First-principles data

Co(CO)3(NO) adsorbed on OH-terminated amorphous SiO2 (4.1 OH nm⁻²), adsorbed without dissociation, 0.69/nm² by r2SCAN+rVV10 (remark: one small patch, and a learned potential made the glass; the surface is metastable, as it has a lower form) -> surface distortion energy 0.02 eV, distortion energy of the adsorbate, E_dist,ads 0.05 eV, adsorbate-surface interaction energy relative to the deformed fragments -0.78 eV, adsorption energy contribution from nonlocal vdW correlation -0.48 eV
CO2 adsorbed on bare monoclinic HfO2(-111), coverage 0.76 per nm², intact by r2SCAN+rVV10 -> surface distortion energy 1.89 eV, distortion energy of the adsorbate, E_dist,ads 2.75 eV, adsorbate-surface interaction energy relative to the deformed fragments -6.08 eV, adsorption energy contribution from nonlocal vdW correlation -0.28 eV, ZPE change on adsorption 0.08 eV, maximum harmonic frequency of the adsorbate 1570 cm^-1
SiHCl3 adsorbed on Si(100)-(2×1), with one Cl on each dimer atom, coverage 0.85 per nm², intact by r2SCAN+rVV10 -> surface distortion energy 0.00 eV, distortion energy of the adsorbate, E_dist,ads 0.00 eV, adsorbate-surface interaction energy relative to the deformed fragments -0.27 eV, adsorption energy contribution from nonlocal vdW correlation -0.20 eV, ZPE change on adsorption 0.01 eV, maximum harmonic frequency of the adsorbate 2301 cm^-1
pyrrolidine adsorbed on hydroxylated α-Al2O3(0001), with 15.3 bridging OH per nm², adsorbed without dissociation, 0.73/nm² by r2SCAN+rVV10 -> surface distortion energy 0.05 eV, distortion energy of the adsorbate, E_dist,ads 0.02 eV, adsorbate-surface interaction energy relative to the deformed fragments -0.76 eV, adsorption energy contribution from nonlocal vdW correlation -0.30 eV